First-principles data

| Crystal | Space group | System | Theory | ²⁵Mg NQCC [MHz] | net spin within the atom's Voronoi cell [electrons] |
|---|---|---|---|---|---|
| magnesium oxide (MgO) | Fm-3m, no. 225 | Ti_Mg-Na_Mg associate, charge 0, spin 1/2, about Cs symmetry, nucleus: Mg with 6 O at 2.08 to 2.13 Å, 2.98 Å from the atom with the most spin, mean of 2 alike | r2SCAN on HSE06 geometries | -1.65 | 0.003 |
| 4H-SiC | P63mc | Mg on Si's site next to P on C's site, 4H polytype, charge 0, spin 1/2, on the quasi-cubic site of C and the quasi-cubic site of Si, about Cs symmetry, nucleus: Mg with 4 C at 2.03 to 2.53 Å and 1 P at 2.34 Å, part of the defect, 2.13 Å from the atom with the most spin | r2SCAN on HSE06 geometries | -16.1 | 0.048 |